When boron-site bromine (Br_{B}) in tetragonal Cr2B (on 1 of 8 sublattice sites) is calculated with DFT (r2SCAN), the substitution energy E_sub is 6.33 eV.

We ran PET-MAD-S 1.6 (machine-learned potential) on TaWMo4Al2 [R-3m] and found that its formation energy from the elements is -0.07 eV/atom.

When neutral antisite tantalum on the tungsten sublattice (Ta_{W}) (site 2 of 2) in TaW4N5 [P-6m2] (40 atoms per supercell, pure elements as reference) is calculated with hybrid DFT (HSE06) (remark: doubtful: it includes the strain energy of another functional's geometry), the formation energy E_f is -2.66 eV.

We ran DFT (LDA) on a 2D form of ZrSnTe4 [Cmc21] (1-layer slab) and found that its VBM depth below vacuum is 4.79 eV.